Simulation summary

| crystal | symmetry | system | functional | result |
|---|---|---|---|---|
| Co2NbGa | P63/mmc | - | r²SCAN | states at the Fermi level 0.27 per eV per atom |
| Sc₃MgN | Pm, #6 | - | r²SCAN | log moment slope with log volume 0.64; hydrostatic bulk modulus 73.9 GPa |
| La₆TcBr₁₀ | P1̄, #2 | - | HSE06 | computed band gap 0.90 eV |
| CuFeAlO₄ | P4₁22, #91 | - | r2SCAN+U | site moments (Cu) -0.71 μB; site moments (Fe) 3.98 μB |
| Sc₄Ga₃Sn | Imm2, #44 | - | r²SCAN | formation energy -0.67 eV/atom |
| C6H12CaO12S2 | P-1 | - | r2SCAN+rVV10 shifted to the HSE06 gap | refractive index at long wavelengths 1.63; electronic permittivity 2.66; refractive index at 589 nm 1.66; birefringence at long wavelengths 0.215; birefringence at 589 nm 0.246; Abbe number 31 |
| AuGeSb | C2 | - | r2SCAN+rVV10 | formation energy -0.02 eV/atom |
| CrPd₉Sb₂ | P4/mmm, #123 | 121Sb Mössbauer effect | r²SCAN | isomer shift against InSb (Sb) 0.57 mm/s; quadrupole coupling (Sb) 0.40 mm/s; field gradient Vzz (Sb) -0.90 ×10²¹ V/m²; field gradient's asymmetry (Sb) 0.00 |